formula & space group & functional & result \\
\hline
Y$_2$V$_2$Ge$_2$C & I4/mmm & r²SCAN & 4d orbital population per Y atom (occupied states) 2.1; Y 4d-band center vs. E$_F$ (occupied states) -2.60 eV; 3d orbital population per V atom (occupied states) 3.8; V 3d-band center vs. E$_F$ (occupied states) -2.25 eV; 4s orbital population per Ge atom (occupied states) 1.4; Ge 4s-band center vs. E$_F$ (occupied states) -8.93 eV \\
MgGa$_7$ & Fm-3m & r²SCAN & interband contribution to ε$_2$ at 3 eV 5.2; interband contribution to ε$_2$ at 5 eV 1.3 \\
K$_2$MgCrF$_6$ & I4/mmm & r2SCAN+U shifted to the HSE06 gap & RI (long-wavelength limit) 1.43; optical dielectric constant 2.06; 589 nm refractive index 1.44; optical anisotropy Δn in the long-wavelength limit 0.000; birefringence at 589 nm 0.001; Abbe's number 96 \\
TiMnRh2 & Fm-3m & r²SCAN & m(Mn) 3.99 μB; m(Rh) 0.46 μB \\
RbVP2O7 & P21/c & r2SCAN+U & 2p orbital population per O atom (occupied states) 5.0; normalized first moment of the occupied O 2p projected density of states about the VBM -4.52 eV \\
Zr$_3$Cu$_4$Zn$_4$ & Immm & r²SCAN & maximum ρλ over the transport axes 34.5 ×10⁻¹⁶ Ω m² \\
Sc$_3$Mg$_2$ & P4/mmm & r²SCAN & maximum ρλ over the transport axes 94.4 ×10⁻¹⁶ Ω m² \\
MoP$_5$O$_{15}$ & P2$_1$/m & r2SCAN+U+rVV10 & distance between the nearest phosphorus and oxygen atoms 1.45 Å; distance between the nearest molybdenum and oxygen atoms 1.97 Å \\
PdPtBi & C2/m & r²SCAN & maximum ρλ over the transport axes 21.7 ×10⁻¹⁶ Ω m² \\
Mn$_2$Fe(PO$_4$)$_3$ & C2/c & r2SCAN+U & 3d orbital population per Mn atom (occupied states) 4.9; normalized first moment of the occupied Mn 3d projected density of states about the VBM -3.83 eV; 3d orbital population per Fe atom (occupied states) 5.6; normalized first moment of the occupied Fe 3d projected density of states about the VBM -7.31 eV; 3p orbital population per P atom (occupied states) 1.0; normalized first moment of the occupied P 3p projected density of states about the VBM -6.01 eV \\
V$_2$CoIr$_2$CuAl$_2$ & P-4m2 & r²SCAN & volume per atom 13.1 Å^3/atom \\
Hf5C4O & C2/m & r²SCAN & Hf 5d partial density of states at the Fermi level per eV per Hf atom 0.31; C 2p partial density of states at the Fermi level per eV per C atom 0.11; O 2p partial density of states at the Fermi level per eV per O atom 0.088 \\